{"compound": "Sr2CuO3 (distrontium copper trioxide)", "space_group": "#71", "method": "DFT (LDA)", "N(E) within ~0.2 eV of E_F [states/eV per atom]": 0.114}
{"compound": "Ca2AuAl7", "space_group": "#99", "method": "DFT (r2SCAN)", "N(E) within ~0.2 eV of E_F [states/eV per atom]": 0.221}
{"compound": "TiNbWAl", "space_group": "#99", "system": "at 7.5 GPa", "method": "vdW-DF3-opt2", "N(E) within ~0.2 eV of E_F [states/eV per atom]": 0.530, "mean Fermi velocity ⟨v_F⟩ [10⁵ m/s]": 2.940}
{"compound": "Pb4GeSn3", "space_group": "#3", "method": "DFT (LDA)", "N(E) within ~0.2 eV of E_F [states/eV per atom]": 0.187, "Hill-averaged shear modulus G_H [GPa]": 19.94, "E_VRH [GPa]": 51.47, "Hill-averaged Poisson ratio": 0.290, "longitudinal sound velocity v_l (polycrystalline) [km s⁻¹]": 2.946, "shear sound speed (polycrystalline) [km s⁻¹]": 1.601}
{"compound": "PdAg3", "space_group": "#139", "method": "hybrid DFT (HSE06)", "N(E) within ~0.2 eV of E_F [states/eV per atom]": 0.225}
{"compound": "GaIn3As4", "space_group": "#164", "system": "[1-100]–[0001] shear strain: +1.5%", "method": "DFT-PBEsol", "remark": "doubtful", "N(E) within ~0.2 eV of E_F [states/eV per atom]": 0.414}
{"compound": "NiIn2", "space_group": "#225", "system": "-1% (001) biaxial strain", "method": "DFT-PBEsol", "N(E) within ~0.2 eV of E_F [states/eV per atom]": 0.434, "mean Fermi velocity ⟨v_F⟩ [10⁵ m/s]": 9.818, "strain energy [meV atom⁻¹]": 2.093, "average in-plane stress (σ_xx + σ_yy)/2 (tensile > 0) [GPa]": -1.720}
{"compound": "SrRu2GeP", "space_group": "I4mm", "method": "MS-PBEl", "N(E) within ~0.2 eV of E_F [states/eV per atom]": 0.462}
{"compound": "LaYCo", "space_group": "#71", "system": "at 2 GPa", "method": "hybrid DFT (HSE06)", "remark": "doubtful: the average over energy may be far from the value at the Fermi level itself, and can even change the other way", "N(E) within ~0.2 eV of E_F [states/eV per atom]": 0.623}
{"compound": "NbTiPtSe6", "space_group": "#156", "method": "DFT (r2SCAN)", "N(E) within ~0.2 eV of E_F [states/eV per atom]": 0.353}
{"compound": "MnRh4", "space_group": "I4/m", "method": "rMS-RPBEl", "remark": "not the ground state", "N(E) within ~0.2 eV of E_F [states/eV per atom]": 1.009, "degree of spin polarisation around E_F [%]": 28.40, "maximum spin magnetic moment on a single atom [Bohr magnetons]": 3.602}
{"compound": "C2GeSi5", "space_group": "#156", "method": "DFT (LDA)", "N(E) within ~0.2 eV of E_F [states/eV per atom]": 0.227}
{"compound": "TiHfGe", "space_group": "#129", "method": "HSE12", "remark": "doubtful: the average over energy may be far from the value at the Fermi level itself, and can even change the other way", "N(E) within ~0.2 eV of E_F [states/eV per atom]": 0.541}
{"compound": "VPt5", "space_group": "#65", "method": "WC", "N(E) within ~0.2 eV of E_F [states/eV per atom]": 1.152, "degree of spin polarisation around E_F [%]": 21.94, "maximum spin magnetic moment on a single atom [Bohr magnetons]": 0.655}
{"compound": "Ir3Mg", "space_group": "#65", "system": "lattice fixed to that of Ir3Zn", "method": "hybrid DFT (HSE06)", "N(E) within ~0.2 eV of E_F [states/eV per atom]": 0.537, "mean Fermi velocity ⟨v_F⟩ [10⁵ m/s]": 6.481}
{"compound": "Ru2AlSi", "space_group": "Fm-3m", "system": "+1% uniaxial strain along [110], other dimensions held", "method": "r²SCAN+rVV10", "N(E) within ~0.2 eV of E_F [states/eV per atom]": 0.396, "mean Fermi velocity ⟨v_F⟩ [10⁵ m/s]": 6.584}
{"compound": "B19 TiPt", "space_group": "#51", "system": "[100]–[010] shear strain: +1.12%", "method": "DFT-PBEsol", "N(E) within ~0.2 eV of E_F [states/eV per atom]": 0.984, "mean Fermi velocity ⟨v_F⟩ [10⁵ m/s]": 3.426, "strain energy [meV atom⁻¹]": 0.449, "shearing stress [GPa]": 0.837}
{"compound": "CaPt2B2C", "space_group": "#139", "system": "lattice fixed to that of SrPt2B2C", "method": "DFT-PBEsol", "N(E) within ~0.2 eV of E_F [states/eV per atom]": 0.140, "ħω_p (directional average) [eV]": 3.419, "ab-plane unscreened plasma frequency [eV]": 3.375, "intraband plasma energy for polarisation parallel to the c axis [eV]": 3.507, "orientationally averaged ρλ figure of merit [10⁻¹⁶ Ω m²]": 29.08, "basal-plane ρλ [10⁻¹⁶ Ω m²]": 30.16}
{"compound": "ZrZnSn2", "space_group": "#123", "method": "DFT-PBEsol", "N(E) within ~0.2 eV of E_F [states/eV per atom]": 0.555, "mean Fermi velocity ⟨v_F⟩ [10⁵ m/s]": 6.600, "Hill-averaged shear modulus G_H [GPa]": 19.94, "E_VRH [GPa]": 55.68, "elastic constant C11 [GPa]": 97.67, "elastic constant C12 [GPa]": 90.93}
{"compound": "CSi3", "space_group": "#115", "method": "DFT-PBEsol", "N(E) within ~0.2 eV of E_F [states/eV per atom]": 0.157, "mean Fermi velocity ⟨v_F⟩ [10⁵ m/s]": 4.065}
{"compound": "AlGe", "space_group": "Cmc21", "method": "hybrid DFT (HSE06)", "N(E) within ~0.2 eV of E_F [states/eV per atom]": 0.110}
{"compound": "Hf2Ru", "space_group": "P4/mmm", "method": "DFT (r2SCAN)", "N(E) within ~0.2 eV of E_F [states/eV per atom]": 0.655}
{"compound": "TaO2 (tantalum(IV) oxide)", "space_group": "#164", "method": "SCAN+rVV10", "N(E) within ~0.2 eV of E_F [states/eV per atom]": 0.698, "mean Fermi velocity ⟨v_F⟩ [10⁵ m/s]": 3.151}
{"compound": "HfZrCN", "space_group": "#25", "method": "DFT (r2SCAN)", "N(E) within ~0.2 eV of E_F [states/eV per atom]": 0.397}